{"formula": "Ge₂Hf₂Ta", "sg": "P4/mbm, no. 127", "xc": "optB88-vdW", "remark": "doubtful: it includes the strain energy of another functional's geometry", "energy of formation [eV/atom]": -0.56}